First-principles data

| crystal | symmetry | system | functional | remark | result |
|---|---|---|---|---|---|
| CNH2* on the Mo/N-terminated β-Mo2N(001) surface | - | - | RPBE//rev-vdW-DF2 | the same calculation in rev-vdW-DF2 missed its lab check | formation energy relative to CH4(g), NH3(g) and H2(g) 1.30 eV |
| a-In2O3:O_i | - | site that at defect charge 0 hosts a peroxo group, with three O–In bonds of 2.23, 2.31 and 2.49 Å from one O and two of 2.16 and 2.43 Å from the other | HISS | a learned potential made the glass; not checked against measurements, and a related check on crystals missed; a single hole may be bound too weakly; one site in one model | transition level ε(−/0) measured down from the CBM 0.57 eV; transition level ε(2−/−) measured down from the CBM 1.36 eV; transition level ε(−/0) measured from the VBM 2.26 eV; transition level ε(2−/−) measured from the VBM 1.47 eV |
| bare (0001) face of ruthenium | - | reaction Zr(NMe2)4 → Zr(NMe2)3* + NMe2* (Zr(NMe2)4 = tetrakis(dimethylamido)zirconium), A = 1.01 nm², P = 10 Pa | transition-state theory on rev-vdW-DF2//r2SCAN+rVV10 | this method missed its lab check on sticking probabilities; crowded by its periodic images; the product can fall back, so it assumes a further step that takes 1 s; with estimated vibrations | lg(r_net / s⁻¹) per site, competing pathways excluded, T = 150 °C 1.2; lg(r_net / s⁻¹) per site, competing pathways excluded, T = 250 °C 0.9; lg(r_net / s⁻¹) per site, competing pathways excluded, T = 350 °C 0.7; lg(r_net / s⁻¹) per site, competing pathways excluded, T = 450 °C 0.6 |
| the reaction Ta(CH3O)* + H* → Ta* + CH3OH* on Si-terminated TaSi2(10-12) | - | - | rev-vdW-DF2 | the saddle is only one stage's, and another may be higher; DFT didn't follow the whole path | Ta-O bond length in the transition state (breaking bond) 3.22 angstrom; forming O-H bond distance at the TS 0.98 angstrom; absolute value of the transition-state imaginary frequency, frozen slab 26 cm-1; net Bader charge on the adsorbate in the activated complex 0.63 e; ZPE(TS) − ZPE(reactant state) 0.11 eV |
| amorphous oxide with a metal composition of In:Ga:Zn = 3:1:1 | - | H on metal at an O vacancy holding one H (charge -1; with two electrons trapped on metals) | HSE06 on r2SCAN geometries | such values missed their lab check, which had only other elements; a learned potential made the glass; most sites may ionize in a larger cell; some sites include a lasting rearrangement of the glass; most sites are probably less stable than at charge +1 | ²H nuclear quadrupole coupling constant C_Q (mean absolute value, 9 sites) 0.063 MHz; ²H quadrupole coupling e²qQ/h (C_Q), smallest magnitude among 9 sites 0.044 MHz; largest ²H NMR quadrupolar coupling magnitude C_Q in a set of 9 sites 0.092 MHz; standard deviation (1σ) of the magnitude of the ²H quadrupolar coupling constant C_Q over 9 sites 0.017 MHz |
| amorphous InGaZnO4 cooled from the melt at 270 K/ps | - | In atom (bonded to 5 O; 3.38 Å from the defect) at interstitial H (charge +1; as a hydroxyl; nearest metals In at 2.5 Å, Zn at 2.5 Å, Zn at 2.7 Å, Zn at 2.7 Å and In at 2.7 Å) | LAK on r2SCAN geometries | such values missed their lab check, which had only other elements; a learned potential made the glass | ¹¹⁵In quadrupole coupling C_Q (eQV_zz/h) 368 MHz |
| monoclinic HfO2, space group P21/c, doped with barium (3.12% of cation sites) and containing 1.56% compensating oxygen vacancies | - | film constrained in plane to the (111) net of the polar phase, biaxially strained by +3%, own lowest-energy orientation, alloy modeled by one Hf31BaO63 SQS | r2SCAN+rVV10 | - | mean Z* of Ba 2.89 e; mean Z* of Hf 5.14 e; mean Z* of O -2.57 e |
| hydroxylated (0001) surface of α-Al2O3 with a bridging OH density of 15.3 nm⁻² | - | Hf atom (in C6H17HfN2O; bonded to O and 2 N, and to 3 O of the surface) of the adsorbed product of the step O-Hf(NEtMe)3* + H2O → O-Hf(NEtMe)2(OH)* + HNEtMe (earlier: Hf(NEtMe)4 binds at O-H and loses NEtMe as HNEtMe), surface coverage 0.73 nm⁻² | r2SCAN on r2SCAN+rVV10 geometries | the product may have lower forms | Bader charge on Hf in the ground state 2.54 e; Bader charge on core-ionised Hf, counting the hole's positive charge 2.61 e; screening electrons gained by the adsorbate with the core hole (Bader count, which overstates charge transfer) 0.29 |
| hafnium zirconate | Pc | pair made of hydrogen in an interstitial position and a strontium dopant on a hafnium site (H_i–Sr_Hf), polar orthorhombic phase, Hf and Zr in alternate (001) planes, charge -3, C1 symmetry, local vibrational mode: the 2nd highest of 3 | RPBE at r2SCAN's lattice | - | harmonic frequency 1248 cm-1 |
| gas-phase ion-pair formation e⁻ + BCl(OEt) → B(OEt)⁺ + Cl⁻ + e⁻ | - | - | r2SCAN-D4//ωB97X-D3(BJ) | not checked against measurements | reaction threshold energy from thermochemistry at 0 K 8.42 eV |
| Si vacancy near the interface of SiO2 on Si(001) under 1.5% biaxial compression | - | 7.7 Å into the Si from interface 1, Si coordination 4 | HSE06 hybrid DFT | one site in one model; one charge is only metastable; this method missed its lab check | defect level for the vertical transition from charge +2 to +1, measured from the silicon valence band edge -0.13 eV; energy gained by relaxing the defect in charge state +1 from the geometry of charge state +2 0.18 eV; defect level for the vertical transition from charge +1 to +2, measured from the silicon valence band edge -0.45 eV; energy gained by relaxing the defect in charge state +2 from the geometry of charge state +1 0.15 eV; mass-weighted displacement ΔQ between charge states +2 and +1 2.2 amu^½ Å |
| cobalt metal | P6_3/mmc | nitrogen in an interstitial position (N_i), ferromagnetic phase, N at its ground-state site, 6 Co in its first shell, N2 gas as the nitrogen source | r2SCAN on rescaled RPBE geometries | the same calculation in RPBE missed its lab check on heats of solution; this functional tends to overestimate metals' moments | energy of solution ΔE_sol (ZPE not included) 0.73 eV; ZPE-corrected solution energy (ZPE from RPBE) 0.76 eV |
| AlIr | Pm-3m | bound O–vacancy pair, with the vacancy on the Ir site,, 4 Al and 1 Ir around the O atom, energy to form the vacancy counted, O2 gas as the O source, removed Ir placed in a pure Ir reservoir | RPBE on rescaled r2SCAN geometries | not checked against measurements; the real crystal is probably full of vacancies, unlike this ideal one | energy of solution ΔE_sol (ZPE not included) -0.70 eV; impurity solution energy after r2SCAN zero-point correction -0.68 eV |
| amorphous In-Ga-O with In:Ga = 1:1 | - | O atom (neighbours Ga at 1.84 Å (which has 4 O), In at 2.08 Å (6 O), In at 2.10 Å (5 O); 2.47 Å from the defect) at an O vacancy (charge 0; the missing O was bonded to 3 In and 1 Ga; nearest metals Ga at 1.7 Å, In at 2.0 Å, In at 2.5 Å, In at 2.7 Å and In at 3.2 Å), smeared by 1 eV, energy axis anchored to the peak position measured for ZnO | LAK with a full core hole on r2SCAN geometries | not checked against measurements; a learned potential made the glass; it may ionize in a larger cell | O K-edge absorption cross section at the 1st of 4 peaks 0.84 Mb; X-ray absorption cross-section σ at the 2nd of 4 O K-edge peaks 0.71 Mb; O K-edge XANES intensity at the top of peak 3 of 4 (as a cross section) 0.97 Mb; photoabsorption cross-section σ at O K-edge peak 4 of 4 0.40 Mb |
| a vacancy of O at the 180° domain wall on (010) in polar orthorhombic (Pca21) ZrO2 | - | with the tetragonal pattern kept and the polar layers in register, charge 0, defect at (0.25, 0.75, 0.25) of the non-polar parent's cell, 3-fold O site, one defect per 54 Å² of wall | HSE06 on r2SCAN+rVV10 geometries | not checked against measurements | defect binding energy at the domain wall, where positive values favor binding 0.190 eV; abs(E_domain 1 − E_domain 2) of the defect 0.001 eV |
| O-site F dopant in amorphous InGaZnO (In/Ga/Zn = 2/3/1) | - | charge +1, as a fluoride ion, with F bonded to Ga at 2.11 Å, Ga at 2.23 Å, In at 2.26 Å, In at 2.56 Å | r2SCAN meta-GGA | a learned potential made the glass | harmonic wavenumber of the highest localised defect vibration (host immobilised) 327 cm-1; Bader charge q_Bader of that F -0.81 e |